Rh(C₂H₄)₂(acac)/H₂O thermal ALD process for Rh on Rh(100), doses: 10 Pa for 2 s then 100 Pa for 10 s, with 5 s purges, acac: acetylacetonate by a mean-field microkinetic model on RPBE//rev-vdW-DF2 (worse than guessing on published processes) (remark: this model missed its lab check; the model has no sink for the precursor's carbon, so any that stays limits growth; saturation is unsure, as dense layers rebuild the surface; no growth of Rh; that may be false, as this functional puts deposition too far uphill) → net Rh growth per cycle (100 °C) 0.00 atoms/nm², net Rh growth per cycle (200 °C) 0.00 atoms/nm², net Rh growth per cycle (300 °C) 0.013 atoms/nm², net Rh growth per cycle (400 °C) 0.013 atoms/nm²